| crystal | symmetry | system | theory | remark | result |
|---|---|---|---|---|---|
| HfSe5 | No. 63 | ultrathin sheet, thickness 1 layer | r²SCAN+D3(BJ) | - | mean nearest-neighbor separation 2.540 angstrom; geometric thickness (center to center of the outermost atoms) 5.179 angstrom; cell length a 3.684 angstrom; length of lattice vector b 12.32 angstrom |
| YSc2AlC | No. 123 | neutral Y-on-Al antisite (Y_Al), 30-atom host supercell | r²SCAN | - | DOS within ~0.4 eV of E_F 0.534 states/eV per atom |
| SrMg5In6 | - | slab cut parallel to the (010) plane, film thickness ca. 7 Å, Miller indices {110} in the underlying tetragonal lattice, Ga substitution at the outermost In positions | r²SCAN | doubtful | DOS within ~0.2 eV of E_F 0.463 states/eV per atom |
| Ti2Ni2Ga | No. 127 | - | AM05 | - | DOS within ~0.4 eV of E_F 0.684 states/eV per atom |
| HfPt4S2Se8 | No. 164 | P at the Se position (P_Se) (site 1 of 4), 3.12% P doping | r²SCAN | - | computed E_LUMO − E_HOMO 0.000 eV |
| β-RbCuC2 (1 1 0) | - | 12.6 Å thick film | optB88-vdW | - | ionization energy 4.51 eV |
| In4AlP4As (1 0 0) | No. 119 | 8.3 Å thick film | LDA | - | ionization energy 5.27 eV |
| MnNi5P | No. 123 | neutral Ni interstitial (Ni_i), 28-atom host supercell | r²SCAN | doubtful | largest host-atom relaxation distance 0.113 angstrom |